BiMg2O2(PO4) [Cmcm, orthorhombic]; hybrid DFT (HSE06); calculated minimum direct band gap: 5.09 eV; bandgap calculated with spin–orbit coupling (SOC): 4.66 eV; crystal density: 5.17 g/cm³; energy above the convex hull of competing phases: -9 meV/atom
antimony telluroiodide [Pnma, orthorhombic]; rev-vdW-DF2; calculated bandgap energy: 0.96 eV; vs observed: SbTeI (phase not stated): optical gap 1.25 eV (along c, E parallel to c)
SnVS2 [P63/mmc, hexagonal]; DFT (r2SCAN); volume: 19.5 Å³ per atom
cadmium chloride hydroxide [P63mc, hexagonal]; r2SCAN+rVV10; effective mass of electrons: 0.33 m_e